Relaxed structures from a DFT study of a Ga vacancy near the interface of SiO2 on the polar faces of Al0.25Ga0.75N

They can include metastable forms and reference structures, such as a clean host or a free molecule. Learned potentials proposed many of the starting structures, and made any amorphous part.

A periodic cell (Al20Ga58H6N75O73Si33, charge +2, net moment 1 μB), relaxed in r2SCAN:
265
Lattice="11.4786 0 0 -0.4415 11.4701 0 0.8757 -0.6175 24.9292" pbc="T T T"
N 8.515 7.196 0.509
N 2.283 8.911 0.503
N 4.669 11.046 0.51
Ga 3.779 0.902 0.698
N 9.401 4.169 0.694
N 3.287 5.759 0.73
N 0.153 6.475 0.715
N 5.431 7.962 0.668
N 1.029 3.425 0.83
N 6.245 4.918 0.755
N 1.895 0.467 0.855
N 10.386 1.153 0.919
N 7.228 1.919 0.864
N 4.141 2.747 0.947
N 7.804 10.342 0.855
N 10.833 9.62 0.977
Ga 4.101 9.306 1.181
Ga 6.804 0.098 1.31
Ga 8.046 5.428 1.26
Ga 1.901 7.073 1.267
Ga 10.313 7.753 1.266
Ga 7.235 8.529 1.302
Ga 9.028 2.406 1.416
Ga 2.755 4.017 1.403
Ga 11.148 4.725 1.351
Al 5.02 6.2 1.367
Al 1.117 10.179 1.424
Al 0.596 1.702 1.525
Ga 5.934 3.194 1.491
Al 9.502 10.892 1.457
N 8.04 5.487 3.248
N 10.296 7.806 3.248
N 4.112 9.201 3.208
N 6.692 0.114 3.277
N 0.519 1.777 3.315
N 2.763 4.074 3.338
N 11.146 4.768 3.292
N 4.999 6.226 3.277
N 1.949 7.08 3.261
N 7.159 8.504 3.259
N 9.418 10.838 3.328
N 8.912 2.429 3.353
N 5.892 3.227 3.406
N 1.2 10.173 3.468
Ga 10.335 1.179 3.916
Ga 0.971 3.452 3.936
Ga 9.387 4.224 3.926
Al 6.346 5.021 3.926
Al 3.234 5.824 3.909
Ga 0.142 6.526 3.906
Ga 8.534 7.255 3.91
Al 5.454 7.96 3.881
Ga 10.75 9.587 3.947
Ga 7.664 10.284 3.926
Ga 7.189 1.881 3.986
Al 2.422 8.753 3.964
Ga 4.683 10.816 4.011
Ga 4.146 3.042 4.056
N 1.895 11.296 4.172
N 2.003 0.098 5.522
N 6.311 4.951 5.815
N 3.232 5.729 5.808
N 5.415 8.007 5.786
N 10.293 1.088 5.855
N 7.176 1.82 5.907
N 4.087 2.613 5.867
N 0.991 3.434 5.872
N 9.432 4.203 5.872
N 0.182 6.441 5.871
N 8.513 7.232 5.858
N 2.427 8.678 5.853
N 10.745 9.485 5.862
N 7.608 10.299 5.874
N 4.608 10.969 5.893
Ga 3.686 0.786 6.426
Ga 0.587 1.603 6.36
Al 6.781 0.078 6.521
Ga 8.978 2.391 6.466
Ga 5.915 3.169 6.523
Ga 2.74 3.956 6.492
Al 11.169 4.684 6.466
Ga 8.075 5.449 6.535
Ga 5.007 6.225 6.532
Al 1.924 6.937 6.462
Ga 10.285 7.711 6.501
Ga 7.176 8.491 6.525
Al 4.143 9.2 6.514
Ga 1.035 9.916 6.483
Ga 9.414 10.771 6.479
N 0.676 1.522 8.318
N 11.182 4.641 8.342
N 1.931 6.928 8.344
N 6.756 0.085 8.396
N 3.657 0.853 8.365
N 8.977 2.361 8.376
N 5.859 3.2 8.447
N 2.814 3.894 8.398
N 10.278 7.743 8.435
N 4.179 9.206 8.398
N 1.073 10.064 8.414
N 9.432 10.739 8.399
N 8.03 5.421 8.477
N 5.056 6.223 8.512
N 7.131 8.461 8.478
Al 4.111 2.642 8.945
Al 1.96 0.337 9.047
Ga 10.321 1.075 8.963
Ga 1.025 3.347 9.021
Ga 9.415 4.143 9.033
Ga 0.12 6.433 8.977
Ga 2.379 8.721 8.961
Ga 7.658 10.258 9.04
Ga 4.555 11.023 9.049
Ga 7.214 1.884 9.051
Ga 3.272 5.66 9.072
Ga 8.513 7.216 9.136
Ga 10.773 9.514 9.109
Al 6.318 4.928 9.158
Al 5.426 7.983 9.19
N 4.088 2.69 10.772
N 10.313 1.096 10.861
N 9.432 4.079 10.934
N 0.154 6.46 10.89
N 2.357 8.655 10.885
N 7.698 10.267 10.946
N 2.001 0.366 10.985
N 7.257 1.892 10.989
N 0.988 3.269 10.96
N 3.199 5.689 11.042
N 4.53 11.005 11.022
N 6.314 4.904 11.106
N 8.534 7.22 11.068
N 10.834 9.559 11.094
N 5.342 8.054 11.165
Al 1.871 6.921 11.251
Ga 6.796 0.089 11.545
Ga 11.198 4.637 11.532
Ga 3.81 0.983 11.554
Al 0.554 1.505 11.565
Al 9.032 2.343 11.563
Ga 5.817 3.056 11.597
Ga 1.184 10.037 11.62
Ga 9.44 10.814 11.574
Ga 2.742 3.85 11.656
Ga 8.162 5.38 11.682
Ga 7.218 8.516 11.722
Al 3.942 9.316 11.682
Ga 4.976 6.186 11.827
Ga 10.331 7.715 11.77
O 5.048 1.945 13.036
O 2.658 9.773 13.114
O 11.718 0.88 13.168
O 9.338 2.096 13.245
H 2.77 3.706 13.172
O 6.939 -0.084 13.312
O 11.407 5.099 13.266
H 10.543 7.838 13.281
O 8.713 5.228 13.383
O 7.512 8.889 13.485
O 4.992 5.985 13.641
O 9.084 11.004 13.742
Si 10.311 1.041 13.971
Si 7.492 10.386 14.07
Si 10.101 5.203 14.2
O 3.277 7.685 14.544
Si 5.197 2.26 14.654
O 6.39 3.387 14.749
Si 3.004 9.266 14.683
O 4.399 10.023 14.906
Si 4.13 6.348 14.959
O 3.732 2.727 15.149
O 10.153 3.958 15.22
O 10.12 6.518 15.18
O 2.977 5.233 15.251
O 10.648 1.422 15.499
O 5.593 1.002 15.572
O 6.91 10.465 15.589
O 1.155 3.218 15.688
Si 2.682 3.748 15.835
O 1.907 9.513 15.84
O 7.761 5.577 15.88
Si 5.359 10.902 15.87
Si 11.072 2.924 16.021
Si 7.119 4.065 16.049
O 5.028 6.606 16.323
Si 8.96 6.649 16.285
O 8.656 8.25 16.508
O 8.121 2.998 16.738
O 10.942 9.632 16.66
O 5.903 4.28 17.106
Si 0.985 9.375 17.184
O 2.96 3.782 17.406
Si 9.487 9.37 17.352
O 4.841 10.561 17.357
O 10.614 3.038 17.581
Si 5.583 5.775 17.645
O 8.635 10.729 17.626
O 9.47 6.165 17.748
O 1.102 7.925 17.945
Si 9.055 2.954 18.074
O 1.451 10.525 18.254
O 6.916 6.276 18.475
O 4.387 5.648 18.716
Si 3.138 4.614 18.756
Si 5.366 -0.469 18.91
Si 8.475 0.023 18.946
O 8.864 1.576 18.876
Si 8.421 5.767 18.919
O 9.879 8.887 18.857
O 1.836 5.536 19.021
O 6.901 -0.102 19.148
O 8.564 4.154 19.066
O 4.5 0.888 19.164
Si 1.389 7.06 19.31
Si 1.679 -0.368 19.767
O 3.424 3.439 19.824
O 4.452 9.723 19.817
O 2.079 1.191 19.951
Si 3.562 1.858 20.079
O 2.591 7.816 20.093
Si 9.946 9.827 20.185
O 11.191 10.849 20.199
O 8.893 6.476 20.296
O 11.572 6.889 20.291
O 8.651 10.773 20.268
Si 3.262 9.128 20.745
O 2.157 10.307 20.84
Si 10.173 7.12 21.051
O 10.014 8.711 21.339
O 4.255 1.881 21.555
O 5.815 -0.214 22.037
O 3.639 8.735 22.301
Si 5.255 1.181 22.566
O 10.118 6.456 22.573
O 6.198 8.602 23.054
O 5.34 4.195 23.267
O 11.494 4.261 23.299
O 1.553 7.328 23.282
O 1.526 0.931 23.443
O 10.162 1.915 23.397
O 6.406 1.952 23.409
O 8.79 4.121 23.389
O 2.747 4.726 23.356
O 7.416 6.234 23.416
Ga 6.129 10.336 23.363
O 8.276 -0.563 23.544
O 4.685 6.636 23.547
O 8.734 8.321 23.603
Si 2.663 8.424 23.571
Ga 7.03 3.77 23.718
Ga 1.174 5.585 23.679
Si 8.979 6.734 23.685
O 1.9 9.874 23.668
O 10.405 10.326 23.664
O 4.128 0.58 23.75
Si 10.212 3.462 23.803
Si 6.172 7.238 23.81
Ga 11.266 0.607 23.877
Si 4.194 5.109 23.85
Si 2.619 -0.058 23.997
Si 8.924 9.846 24.007
H 1.921 2.809 24.734
H 8.08 1.29 24.767
H 5.164 2.318 24.872
H 11.73 9.11 24.882

A periodic cell (Al20Ga58H6N75O73Si33, charge +1), relaxed in r2SCAN:
265
Lattice="11.4786 0 0 -0.4415 11.4701 0 0.8757 -0.6175 24.9292" pbc="T T T"
N 2.295 8.837 0.406
N 8.488 7.152 0.488
N 4.616 11.062 0.581
N 9.401 4.14 0.69
N 3.296 5.724 0.735
N 0.153 6.459 0.711
N 5.415 7.922 0.682
N 1.939 0.36 0.831
N 1.052 3.467 0.817
N 6.236 4.881 0.752
N 10.744 9.567 0.807
N 7.779 10.306 0.838
N 10.329 1.124 0.939
Al 0.6 1.664 0.856
N 7.211 1.891 0.878
N 4.117 2.68 0.932
Ga 10.282 7.724 1.232
Ga 4.084 9.298 1.206
Ga 11.14 4.721 1.334
Ga 8.021 5.396 1.26
Ga 1.919 7.047 1.276
Ga 7.212 8.493 1.298
Al 1.049 10.033 1.315
Ga 6.778 0.065 1.361
Ga 3.745 0.833 1.387
Ga 8.989 2.391 1.413
Ga 2.815 3.981 1.429
Al 5.023 6.173 1.379
Al 9.48 10.831 1.431
Ga 5.887 3.158 1.501
N 1.049 9.808 3.132
N 10.245 7.707 3.213
N 4.104 9.22 3.214
N 6.773 0.069 3.314
N 3.801 0.897 3.284
N 0.853 1.512 3.276
N 11.16 4.684 3.283
N 8.04 5.434 3.251
N 5.022 6.219 3.282
N 1.988 6.984 3.268
N 7.154 8.465 3.253
N 9.432 10.76 3.304
N 8.966 2.405 3.357
N 5.912 3.219 3.417
N 2.838 4.003 3.363
N 1.532 0.766 3.832
Ga 9.383 4.212 3.949
Al 6.325 4.977 3.932
Al 3.294 5.769 3.916
Ga 0.165 6.527 3.869
Ga 8.509 7.213 3.902
Al 5.415 7.994 3.867
Al 2.366 8.783 3.87
Ga 10.826 9.491 3.859
Ga 7.626 10.234 3.924
Ga 4.518 11.025 3.922
Ga 10.085 1.025 3.997
Ga 7.159 1.861 3.973
Ga 4.131 2.622 3.965
Ga 1.101 3.678 4.01
N 6.328 4.969 5.828
N 3.236 5.762 5.818
N 0.193 6.44 5.846
N 5.414 8.033 5.784
N 2.399 8.772 5.814
N 10.806 9.538 5.817
N 10.374 1.103 5.86
N 7.207 1.835 5.907
N 4.099 2.631 5.904
N 1.008 3.404 5.874
N 9.451 4.21 5.883
N 8.535 7.251 5.856
N 7.623 10.312 5.88
N 4.565 11.02 5.897
Al 1.928 7 6.426
Al 6.751 0.089 6.495
Ga 3.624 0.821 6.493
Ga 0.715 1.539 6.499
Ga 8.995 2.403 6.481
Ga 5.902 3.179 6.506
Ga 2.807 3.966 6.484
Al 11.184 4.69 6.477
Ga 8.083 5.469 6.533
Ga 5.019 6.253 6.519
Ga 10.322 7.752 6.469
Ga 7.176 8.504 6.512
Al 4.138 9.262 6.464
Ga 1.086 10.106 6.46
Ga 9.438 10.756 6.472
N 11.196 4.668 8.347
N 1.935 6.967 8.322
N 6.764 0.108 8.387
N 0.662 1.576 8.433
N 8.99 2.381 8.385
N 2.815 3.924 8.404
N 10.291 7.777 8.413
N 4.185 9.233 8.376
N 1.078 10.109 8.434
N 9.447 10.77 8.395
N 3.672 0.888 8.45
N 5.873 3.227 8.452
N 8.046 5.444 8.479
N 5.067 6.248 8.508
N 7.142 8.482 8.471
Ga 2.387 8.762 8.933
Ga 10.317 1.099 8.997
Ga 7.214 1.906 9.04
Al 4.124 2.678 8.957
Ga 9.426 4.167 9.037
Ga 3.278 5.696 9.049
Ga 0.132 6.47 8.958
Ga 7.663 10.284 9.017
Ga 4.565 11.043 9.043
Al 1.97 0.371 9.092
Ga 1.04 3.395 9.059
Al 6.328 4.952 9.148
Ga 8.527 7.244 9.116
Ga 10.79 9.542 9.097
Al 5.429 8.011 9.166
N 4.095 2.732 10.788
N 10.313 1.119 10.894
N 9.443 4.103 10.941
N 0.163 6.49 10.877
N 2.368 8.688 10.866
N 7.706 10.292 10.929
N 2.005 0.395 11.028
N 7.264 1.917 10.985
N 1 3.31 10.995
N 3.208 5.726 11.029
N 4.54 11.027 11.028
N 6.324 4.934 11.104
N 8.548 7.245 11.053
N 10.841 9.583 11.091
Al 1.882 6.957 11.221
N 5.351 8.081 11.152
Ga 6.803 0.112 11.533
Ga 3.822 1.011 11.549
Ga 11.206 4.675 11.538
Al 0.561 1.542 11.587
Al 9.03 2.369 11.574
Ga 5.828 3.084 11.59
Ga 1.193 10.056 11.615
Ga 9.443 10.832 11.568
Ga 2.759 3.895 11.667
Ga 8.169 5.41 11.673
Ga 7.228 8.54 11.694
Al 3.952 9.339 11.668
Ga 4.983 6.218 11.812
Ga 10.34 7.743 11.759
O 5.067 1.955 13.032
O 2.658 9.766 13.112
O 11.721 0.953 13.2
H 2.805 3.781 13.184
O 6.957 -0.068 13.3
O 9.314 2.126 13.263
O 11.401 5.144 13.273
H 10.551 7.859 13.271
O 8.704 5.253 13.383
O 7.542 8.906 13.46
O 4.989 6.033 13.633
O 9.1 11.029 13.738
Si 10.302 1.078 13.978
Si 7.513 10.4 14.047
Si 10.092 5.236 14.2
Si 5.202 2.259 14.647
O 3.254 7.693 14.589
Si 3.001 9.279 14.681
O 6.38 3.401 14.756
O 4.406 10.028 14.884
Si 4.125 6.359 14.957
O 3.726 2.708 15.134
O 10.153 3.993 15.224
O 2.986 5.226 15.23
O 10.1 6.55 15.182
O 10.62 1.45 15.514
O 5.607 1.002 15.564
O 6.93 10.465 15.565
O 1.148 3.228 15.678
Si 2.682 3.742 15.81
O 1.9 9.556 15.831
Si 5.379 10.899 15.843
O 7.746 5.591 15.882
Si 11.063 2.949 16.021
Si 7.113 4.076 16.053
O 5.02 6.599 16.328
Si 8.942 6.667 16.287
O 8.636 8.266 16.52
O 10.919 9.661 16.631
O 8.123 3.012 16.736
O 5.904 4.279 17.119
Si 0.961 9.398 17.163
Si 9.474 9.396 17.345
O 4.887 10.529 17.328
O 2.975 3.774 17.376
O 10.614 3.066 17.585
O 8.611 10.745 17.625
Si 5.567 5.771 17.652
O 9.453 6.176 17.746
O 1.063 7.935 17.901
Si 9.054 2.969 18.076
O 1.415 10.54 18.246
O 6.898 6.282 18.481
Si 3.111 4.607 18.73
O 4.367 5.636 18.717
O 9.895 8.921 18.844
O 8.869 1.59 18.876
O 1.799 5.529 18.948
Si 8.406 5.778 18.919
Si 4.924 10.998 18.873
Si 8.464 0.039 18.952
O 4.458 0.87 19.046
O 8.555 4.165 19.067
O 6.887 -0.068 19.153
Si 1.366 7.056 19.257
Si 1.688 -0.384 19.776
O 3.364 3.426 19.793
O 4.452 9.718 19.771
O 2.119 1.159 20.021
Si 3.604 1.85 20.036
O 2.603 7.79 19.995
Si 9.951 9.841 20.187
O 11.195 10.868 20.226
O 8.882 6.496 20.285
O 11.563 6.887 20.259
O 8.654 10.785 20.264
Si 3.278 9.08 20.692
O 2.153 10.238 20.81
Si 10.173 7.118 21.044
O 10.024 8.71 21.323
O 4.459 1.916 21.406
O 5.808 -0.276 22.08
O 3.669 8.622 22.211
Si 5.299 1.168 22.537
O 10.103 6.438 22.552
O 1.555 7.305 23.209
O 6.152 8.628 23.166
O 6.492 1.925 23.345
O 10.189 1.935 23.331
O 5.326 4.136 23.266
O 11.498 4.266 23.305
O 8.788 4.129 23.401
O 2.74 4.676 23.385
O 7.383 6.224 23.391
O 4.681 6.583 23.526
Si 2.716 8.357 23.515
Ga 6.021 10.368 23.531
O 8.217 -0.578 23.563
O 4.093 0.712 23.62
O 8.724 8.285 23.573
O 2.007 9.852 23.562
O 10.326 10.3 23.577
Ga 7.018 3.715 23.727
Ga 1.187 5.588 23.678
Si 8.95 6.694 23.667
Ga 11.145 0.545 23.828
O 1.504 0.856 23.848
Si 10.211 3.471 23.798
Si 6.145 7.222 23.833
Si 4.2 5.061 23.863
Si 2.802 -0.131 24.008
Si 8.847 9.81 23.992
H 2.013 3.023 24.733
H 11.557 9.029 24.716
H 8.035 1.247 24.782
H 5.073 2.103 24.847

A periodic cell (Al20Ga58H6N75O73Si33, charge -3), relaxed in r2SCAN:
265
Lattice="11.4786 0 0 -0.4415 11.4701 0 0.8757 -0.6175 24.9292" pbc="T T T"
N 2.266 8.835 0.403
N 8.461 7.179 0.492
N 4.575 11.049 0.573
N 9.367 4.146 0.666
N 6.209 4.878 0.73
N 3.26 5.71 0.7
N 0.127 6.442 0.693
N 5.394 7.917 0.665
N 1.827 0.396 0.846
N 0.994 3.37 0.838
N 10.705 9.566 0.786
N 7.742 10.322 0.811
N 10.341 1.121 0.914
N 7.18 1.892 0.858
N 4.079 2.686 0.934
Ga 7.997 5.394 1.248
Ga 10.271 7.727 1.237
Ga 4.046 9.292 1.205
Ga 11.127 4.68 1.341
Ga 1.886 7.038 1.273
Ga 7.181 8.516 1.302
Al 1.005 10.053 1.333
Ga 6.735 0.075 1.361
Ga 3.667 0.833 1.409
Ga 8.976 2.374 1.409
Ga 2.739 3.958 1.425
Al 4.983 6.159 1.363
Al 9.451 10.848 1.426
Ga 5.847 3.147 1.501
Al 0.572 1.624 1.553
N 1.015 9.74 3.113
N 7.985 5.44 3.226
N 1.962 6.951 3.247
N 10.2 7.711 3.198
N 7.113 8.473 3.24
N 4.072 9.197 3.196
N 6.758 0.056 3.298
N 3.821 0.876 3.268
N 0.478 1.746 3.337
N 8.886 2.406 3.339
N 11.114 4.731 3.274
N 4.973 6.206 3.261
N 9.401 10.787 3.289
N 5.863 3.223 3.405
N 2.769 3.986 3.351
Ga 0.126 6.504 3.836
Al 5.377 7.978 3.837
Al 2.323 8.746 3.832
Ga 10.784 9.52 3.811
Ga 10.302 1.135 3.892
Ga 7.134 1.863 3.935
Ga 4.051 2.6 3.915
Ga 0.975 3.42 3.918
Ga 9.354 4.197 3.893
Al 6.278 4.966 3.902
Al 3.23 5.713 3.893
Ga 8.468 7.208 3.859
Ga 7.637 10.264 3.887
Ga 4.497 11.021 3.881
N 10.232 1.113 5.838
N 6.278 4.969 5.806
N 3.195 5.74 5.804
N 0.138 6.455 5.829
N 8.462 7.23 5.819
N 5.367 8.008 5.757
N 2.364 8.709 5.786
N 10.707 9.503 5.782
N 7.571 10.292 5.849
N 7.125 1.833 5.886
N 4.07 2.656 5.879
N 0.947 3.48 5.867
N 9.39 4.214 5.854
N 4.561 10.983 5.872
Al 6.716 0.075 6.439
N 1.887 0.339 6.434
Ga 3.687 0.842 6.412
Ga 0.53 1.656 6.378
Ga 8.914 2.398 6.419
Ga 2.73 3.945 6.438
Al 11.13 4.705 6.427
Al 1.882 6.964 6.387
Ga 10.244 7.731 6.396
Al 4.088 9.239 6.405
Ga 1.002 9.993 6.362
Ga 9.376 10.785 6.389
Ga 5.842 3.183 6.464
Ga 8.029 5.453 6.492
Ga 4.961 6.234 6.483
Ga 7.125 8.496 6.458
N 6.714 0.095 8.341
N 8.89 2.4 8.349
N 11.114 4.682 8.325
N 1.881 6.922 8.304
N 4.127 9.196 8.327
N 9.352 10.777 8.334
N 0.492 1.661 8.376
N 5.815 3.235 8.437
N 2.759 3.907 8.393
N 10.185 7.723 8.35
N 7.077 8.466 8.434
N 0.961 9.971 8.436
Al 1.853 0.365 8.512
N 3.697 0.896 8.486
N 7.971 5.43 8.455
N 5.005 6.227 8.493
Ga 10.222 1.117 8.921
Al 4.082 2.688 8.936
Ga 0.059 6.466 8.908
Ga 2.338 8.714 8.866
Ga 10.637 9.492 8.95
Ga 7.141 1.899 8.992
Ga 0.965 3.4 9.008
Ga 9.355 4.163 9.002
Ga 3.22 5.667 9.03
Ga 7.588 10.273 8.957
Ga 4.534 10.994 8.967
Al 6.27 4.943 9.131
Ga 8.444 7.215 9.074
Al 5.373 7.986 9.12
N 1.816 0.384 10.768
N 10.204 1.119 10.837
N 4.037 2.703 10.805
N 11.575 6.499 10.839
N 2.295 8.697 10.834
N 7.198 1.896 10.939
N 9.379 4.103 10.933
N 10.647 9.538 10.945
N 7.589 10.288 10.883
N 0.946 3.323 10.965
N 3.149 5.721 11.043
N 8.47 7.222 11.025
N 4.456 10.966 10.979
Ga 3.6 0.887 11.053
N 6.271 4.926 11.108
N 5.307 8.049 11.097
Ga 0.981 10.059 11.054
Al 1.815 6.963 11.192
Al 0.479 1.535 11.439
Ga 9.332 10.835 11.445
Ga 6.686 0.117 11.505
Al 8.95 2.36 11.535
Ga 11.155 4.678 11.494
Ga 5.784 3.069 11.594
Ga 7.161 8.533 11.646
Ga 2.697 3.865 11.673
Ga 8.12 5.403 11.685
Ga 10.256 7.737 11.698
Al 3.909 9.265 11.682
Ga 4.934 6.219 11.799
O 11.69 1.012 13.089
O 5.348 2.187 13.148
O 9.264 2.156 13.24
H 2.765 3.78 13.197
O 11.411 5.171 13.23
H 10.479 7.876 13.207
O 3.068 9.251 13.245
O 6.893 -0.11 13.271
O 8.727 5.316 13.407
O 7.539 8.907 13.414
O 4.989 6.215 13.648
O 9.075 11.061 13.69
Si 10.295 1.107 13.893
Si 7.507 10.404 13.992
Si 10.132 5.266 14.191
Si 5.401 2.39 14.727
Si 3.205 9.237 14.857
O 6.495 3.587 14.967
Si 4.34 6.344 15.115
O 4.321 10.36 15.108
O 3.886 2.725 15.219
O 10.269 4.02 15.223
O 10.196 6.562 15.211
O 3.131 5.25 15.27
O 3.654 7.781 15.335
O 10.701 1.472 15.425
O 6.993 10.468 15.536
O 5.893 1.166 15.668
O 1.287 3.235 15.655
Si 2.818 3.761 15.829
O 1.873 9.524 15.776
Si 5.513 11.048 15.932
Si 11.194 2.943 15.96
O 7.962 5.524 16.085
Si 7.319 4.024 16.271
O 5.363 6.285 16.407
Si 9.109 6.662 16.385
O 8.709 8.242 16.594
O 10.937 9.705 16.713
O 8.358 2.906 16.806
Si 1.01 9.416 17.149
O 3.095 3.817 17.405
Si 9.502 9.398 17.427
O 6.234 4.117 17.485
O 5.184 10.66 17.459
O 10.838 3.012 17.557
O 8.593 10.716 17.735
Si 5.809 5.637 17.838
O 9.683 6.23 17.841
O 1.094 7.973 17.94
Si 9.309 2.913 18.129
O 1.524 10.569 18.196
O 7.115 6.239 18.643
Si 3.231 4.636 18.768
O 4.536 5.608 18.822
O 1.945 5.598 18.931
O 9.918 8.895 18.913
Si 5.517 -0.376 19.005
O 9.142 1.559 18.975
Si 8.651 5.761 19.007
Si 8.576 0.055 19.093
O 4.55 0.928 19.121
O 8.851 4.148 19.091
Si 1.484 7.107 19.283
O 7.006 0.106 19.376
Si 1.767 -0.353 19.724
O 3.415 3.457 19.837
O 4.576 9.776 19.83
O 2.149 1.204 19.924
O 2.734 7.867 19.957
Si 3.629 1.878 20.086
O 11.269 10.879 20.132
Si 10.061 9.825 20.245
O 11.732 6.872 20.334
O 9.09 6.467 20.379
O 8.751 10.745 20.375
Si 3.369 9.145 20.731
O 2.236 10.299 20.768
Si 10.358 7.117 21.153
O 10.248 8.715 21.375
O 4.378 1.907 21.499
O 5.739 -0.288 22.105
O 3.664 8.653 22.245
Si 5.238 1.142 22.617
O 10.198 6.476 22.656
O 6.163 8.619 23.129
O 5.328 4.142 23.231
O 1.553 7.31 23.192
O 6.463 1.909 23.349
O 10.195 1.913 23.346
O 8.763 4.082 23.344
O 11.475 4.26 23.268
O 2.742 4.718 23.301
O 1.528 0.869 23.44
O 7.424 6.261 23.374
O 8.155 -0.571 23.53
O 4.705 6.572 23.495
O 8.753 8.343 23.515
Si 2.676 8.394 23.548
O 1.998 9.883 23.591
Ga 5.972 10.345 23.562
O 10.289 10.385 23.554
O 4.087 0.684 23.717
Ga 7.005 3.69 23.739
Ga 1.176 5.573 23.689
Si 8.969 6.765 23.697
Si 10.193 3.451 23.785
Si 4.191 5.059 23.839
Si 6.154 7.222 23.823
Ga 11.277 0.603 23.898
Si 2.686 -0.05 24.039
Si 8.834 9.874 23.976
H 1.9 2.723 24.743
H 11.518 9.043 24.698
H 8.008 1.238 24.763
H 5.014 2.1 24.853
